DFT results

[GGA-PBEsol] Pd (palladium), (111)-oriented surface, 11.2 Å slab: E_surf = 1.70 J m-2; vs experiment: Pd (fcc, Fm-3m): mean surface energy = 2.1 J/m²
[PET-OMAD-S (machine-learned potential)] InGaZnO₄ (indium gallium zinc oxide) (space group R3m, No. 160), (112̄0)-oriented surface, 8.3 Å slab: E_surf = 1.13 J m-2